Simulation summary

Mg2Pd3Si (R-3m)
functional: HSE
calculated band gap: 0.0 eV

Ga2AlNP2 (Imm2), at p = 4 GPa
functional: HSE
calculated band gap: 1.3 eV

Ge3S4Te2 (P3m1), cell parameters taken from Sn3S4Te2
functional: sX-LDA
calculated band gap: 0.0 eV

Cu2CrS4 (P-42m), (001) in-plane biaxial strain of -1%
functional: r²SCAN
calculated band gap: 0.4 eV